{"compound": "Ag3P11", "space_group": "Cm", "method": "DFT (PBEsol)", "remark": "doubtful", "mean electronic dielectric constant ε∞": 12.97, "orientationally averaged refractive index in the long-wavelength limit": 3.601}
{"compound": "B7P2N3Sb2", "space_group": "R3m", "method": "GFN1-xTB (tight binding)", "mean density of states in a window of roughly ±0.4 eV centred on EF [states/eV per atom]": 0.111}